DFT results

When Al_Mg in magnesium oxide (MgO) (charge state +1) is calculated with HSE06, the Al–O distance to the 6 nearest O neighbors is 1.97 Å and the Al–O bond-stretching force constant (6 nearest O neighbours) is 1.0 eV/Å².